DFT results

| Compound | Case | Theory | Remark | Result |
|---|---|---|---|---|
| aqueous cleavage of the Si-O bond of Si(CH=CH2)(OH)2-OSiH3 (a cluster model of a low-k film or a silane's monolayer) by HF2⁻ | extra explicit waters: 3, etchant: 1 M, mechanism: associative | r2SCAN-D4/SMD//B3LYP-D4 | this method missed its lab check | Gibbs energy barrier at 25 °C (largest rise from the reactants or any minimum reached first) 41.8 kJ/mol; log10 of the Eyring rate per bond in s⁻¹ (25 °C, 1 mol/L of etchant) 5.5 |
| Si-H bond cleavage in Si(GeH₃)(SiH₃)(OH)-H (SiGe cluster model) by aqueous HF | extra explicit waters: 3, etchant: 1 M, mechanism: associative | PBE0-D3(BJ)/SMD//B3LYP-D4 | this method missed its lab check | Gibbs energy barrier at 25 °C (largest rise from the reactants or any minimum reached first) 61.7 kJ/mol; log10 of the Eyring rate per bond in s⁻¹ (25 °C, 1 mol/L of etchant) 2.0 |
| Si-C bond breaking by aqueous F⁻ etchant on SiC or SiCO (both represented by the Si(CH₂SiH₃)₂F-CH₂SiH₃ cluster) | extra explicit waters: 3, etchant: 1 M, mechanism: associative | ωB97M-V/SMD//B3LYP-D4 | this method missed its lab check | Gibbs energy barrier at 25 °C (largest rise from the reactants or any minimum reached first) 157.8 kJ/mol; log10 of the Eyring rate per bond in s⁻¹ (25 °C, 1 mol/L of etchant) -14.8; log10 of the second-order Eyring rate constant per bond in L mol⁻¹ s⁻¹ (25 °C, dilute limit) -14.8 |
| SiF₃-OSiH₃ + OH⁻ + N(CH₃)₄⁺ reaction (aqueous, Si-O cleavage, SiO₂ cluster model) | associative mechanism, not the lowest pathway located, 3 additional explicit waters, preformed etchant complex at 1 mol/L | r2SCAN-D4/SMD//B3LYP-D4 | this method missed its lab check; rough, as a constrained structure stands in for a saddle | Gibbs energy barrier at 25 °C (largest rise from the reactants or any minimum reached first) 62.8 kJ/mol |
| HF₂⁻ attack on a GeH₃-SiH₃ cluster representing SiGe with Ge–Si bond rupture in aqueous medium | with 3 extra water molecules treated explicitly, 1 mol L⁻¹ etchant, direct pathway involving no adduct | r2SCAN-D4/SMD//B3LYP-D4 | this method missed its lab check; ωB97M-V's barriers for Ge and SiGe are far above those from measured etch rates | Gibbs energy barrier at 25 °C (largest rise from the reactants or any minimum reached first) 159.5 kJ/mol; log10 of the Eyring rate per bond in s⁻¹ (25 °C, 1 mol/L of etchant) -15.2 |
| oxidation of the Si-Si linkage in SiH₂(SiH₃)-SiH₃ (a molecular model of silicon) in aqueous media with H₂O₂ as the oxidant | 1 M etchant, +3 explicit H2O, multi-step oxidation | ωB97M-V/SMD//B3LYP-D4 | this method missed its lab check | Gibbs energy barrier at 25 °C (largest rise from the reactants or any minimum reached first) 134.6 kJ/mol; log10 of the Eyring rate per bond in s⁻¹ (25 °C, 1 mol/L of etchant) -10.8; log10 of the second-order Eyring rate constant per bond in L mol⁻¹ s⁻¹ (25 °C, dilute limit) -10.8 |
| the aqueous cleavage of the Si-Cl bond of Si(OSiH3)3-Cl (a cluster model of SiO2 with leftover Cl) by HF2⁻ | 3 further explicit waters, etchant at 1 mol/L, an alternative to the lowest path found, direct path with no adduct | ωB97M-V/SMD//B3LYP-D4 | this method missed its lab check | Gibbs energy barrier at 25 °C (largest rise from the reactants or any minimum reached first) 48.4 kJ/mol |
| the aqueous cleavage of the Si-N bond of Si(NH2)2F-NHSiH3 (a cluster model of silicon nitride) by water (helped by H3PO4) | 3 further explicit waters, etchant at 1 mol/L, an alternative to the lowest path found, associative path | PBE0-D3(BJ)/SMD//B3LYP-D4 | this method missed its lab check; ωB97M-V's Si-N barriers are far below those from measured etch rates | Gibbs energy barrier at 25 °C (largest rise from the reactants or any minimum reached first) 95.2 kJ/mol |
| hydrolysis of the B–F bond in [BF₃–F]⁻ by H2O in aqueous solution | 3 additional explicit water molecules, pure water, direct pathway without an adduct | PBE0-D3(BJ)/SMD//B3LYP-D4 | this method missed its lab check | Gibbs energy barrier at 25 °C (largest rise from the reactants or any minimum reached first) 141.5 kJ/mol; log10 of the Eyring rate per bond in s⁻¹ (25 °C, in pure water) -12.0 |
| aqueous-phase scission of the gallium–antimony bond in GaCl₂(H₂O)-SbH₂ (a molecular model for GaSb) by HBr | alternative to the most favorable pathway found, direct with no intermediate adduct, 3 additional explicit H₂O, 1 M preformed etchant complex | PBE0-D3(BJ)/SMD//B3LYP-D4 | this method missed its lab check; a structure keeps a stray imaginary mode; the vibrations don't confirm a saddle; the metal has fewer neighbors than in many solids, so may react far more easily than its film; the metal may hold too few waters; ωB97M-V's barriers on metals are below measured ones | Gibbs energy barrier at 25 °C (largest rise from the reactants or any minimum reached first) 74.5 kJ/mol |
| the aqueous oxidation of the Si-H bond of SiH(SiH3)2-H (a cluster model of silicon) by HOCl | 3 further explicit waters, etchant at 1 mol/L, one-step oxidation | LC-ωPBE-D3(BJ)/SMD//B3LYP-D4 | this method missed its lab check; B3LYP-D4 and ωB97M-V disagree, so the saddle may be misplaced | Gibbs energy barrier at 25 °C (largest rise from the reactants or any minimum reached first) 173.2 kJ/mol; log10 of the Eyring rate per bond in s⁻¹ (25 °C, 1 mol/L of etchant) -17.6 |
| Si–O scission by 2 HF(aq) in the Si(OSiH₃)F₂-OSiH₃ cluster representing SiO₂ | 1 M pre-complexed etchant, +3 explicit H2O, associative route | r2SCAN-D4/SMD//B3LYP-D4 | this method missed its lab check | Gibbs energy barrier at 25 °C (largest rise from the reactants or any minimum reached first) 48.3 kJ/mol; log10 of the Eyring rate per bond in s⁻¹ (25 °C, 1 mol/L of preassociated etchant) 4.3 |